Computed values

Ca$_3$Co$_4$Ga$_2$ (space group No. 12)
functional: r2SCAN+SOC
density of states within about 0.2 eV of the Fermi level: 0.389 states/eV per atom
largest spin moment on one atom: 1.409 μB
largest orbital moment on one atom, in size: 0.060 μB

Cd2SnS4 (space group I-4)
functional: HSE
volume: 26 Å³/atom